First-principles data

According to LDA, LaBiIn2O6 (Pmn21) has an energy of mixing ΔE_mix (reference states: LaInO3 and BiInO3, both in space group Pnma) of 2.717 meV per atom.
At the AM05 level, LaBi3In4O12 (Pm, #6) (remark: doubtful: it includes the strain energy of another functional's geometry) shows an energy of mixing ΔE_mix (reference states: LaInO3 and BiInO3, both in space group Pnma) of 1.618 meV per atom.